DFT results

formula; case; functional; result
[Sc(C3H2O4)2(H2O)2]⁻(aq); "octahedral, singlet, ligand bound by 4 carboxyl O; ligand, in any protonation state: malonate"; ωB97M-V/SMD//B3LYP-D4 with no outer waters; "HOMO energy -9.950 eV; LUMO energy (may be a diffuse state) 0.618 eV; continuum solvation energy -392.1 kJ/mol; dipole moment (about the center of mass) 14.75 D"
[WO(C6H4O2)2(OH)]⁻(aq); "distorted octahedral, singlet, ligand bound by 4 phenolic O; ligand, in any protonation state: catecholate"; ωB97M-V/SMD//B3LYP-D4 with no outer waters; "HOMO energy -7.848 eV; LUMO energy (may be a diffuse state) -0.096 eV; continuum solvation energy -214.4 kJ/mol; dipole moment (about the center of mass) 4.90 D"
aqueous [Zr(C2H3O2)(OH)2(H2O)5]⁺; "dodecahedral, singlet, ligand bound by 1 carboxyl O; ligand, in any protonation state: acetate"; ωB97M-V/SMD//B3LYP-D4 with no outer waters; "HOMO energy -10.530 eV; LUMO energy (may be a diffuse state) 0.499 eV; continuum solvation energy -374.2 kJ/mol; dipole moment (about the center of mass) 10.33 D"
[Ce(C5HF6O2)(H2O)6]2+ in water; "square antiprismatic, doublet, ligand bound by 2 carbonyl O; ligand, in any protonation state: hexafluoroacetylacetonate"; ωB97M-V/SMD//B3LYP-D4 with no outer waters; "HOMO energy -9.182 eV; LUMO energy (may be a diffuse state) -0.327 eV; continuum solvation energy -973.2 kJ/mol; dipole moment (about the center of mass) 28.37 D"
[TeO(HO2)(OH)2]⁻(aq); "seesaw, singlet, ligand bound by 1 O, protonated at O; ligand, in any protonation state: peroxide"; ωB97M-V/SMD//B3LYP-D4 with no outer waters; "HOMO energy -9.141 eV; LUMO energy (may be a diffuse state) 0.681 eV; continuum solvation energy -302.4 kJ/mol; dipole moment (about the center of mass) 7.35 D"
[Y(C2H4O7P2)(H2O)4]⁻(aq); "capped trigonal prismatic, singlet, ligand bound by 3 phosphoryl O, protonated at alcohol O; ligand, in any protonation state: 1-hydroxyethane-1,1-diphosphonate"; ωB97M-V/SMD//B3LYP-D4 with no outer waters; "HOMO energy -9.280 eV; LUMO energy (may be a diffuse state) 0.557 eV; continuum solvation energy -683.0 kJ/mol; dipole moment (about the center of mass) 33.31 D"
uncharged aqueous species [Pt(C2H3O2)(OH)3(H2O)2]; "octahedral, singlet, ligand bound by 1 carboxyl O; ligand, in any protonation state: acetate"; ωB97M-V/SMD//B3LYP-D4 with no outer waters; "HOMO energy -10.213 eV; LUMO energy (may be a diffuse state) 0.178 eV; continuum solvation energy -121.0 kJ/mol; dipole moment 3.80 D"
[Sc(C3H3O4)(H2O)5]2+ in water; "pentagonal bipyramidal, singlet, ligand bound by 2 carboxyl O, protonated at carboxyl O; ligand, in any protonation state: malonate"; ωB97M-V/SMD//B3LYP-D4 with no outer waters; "HOMO energy -11.372 eV; LUMO energy (may be a diffuse state) 0.383 eV; continuum solvation energy -882.5 kJ/mol; dipole moment (about the center of mass) 15.59 D"
[Cr(H3SiO4)2(H2O)4]⁺ in aqueous solution; "octahedral, quartet, ligand bound by 2 O, protonated at O ×6; ligand, in any protonation state: silicate"; ωB97M-V/SMD//B3LYP-D4 with no outer waters; "HOMO energy -10.230 eV; LUMO energy (may be a diffuse state) 0.347 eV; continuum solvation energy -411.4 kJ/mol; dipole moment (about the center of mass) 17.98 D"
[Ir(C2H7NO)(H2O)4]³⁺ in aqueous solution; "octahedral, singlet, ligand bound by 1 alcohol OH and 1 amine N, protonated at coordinated alcohol O; ligand, in any protonation state: ethanolamine"; ωB97M-V/SMD//B3LYP-D4 with no outer waters; "HOMO energy -10.565 eV; LUMO energy (may be a diffuse state) 0.287 eV; continuum solvation energy -1884.0 kJ/mol; dipole moment (about the center of mass) 3.42 D"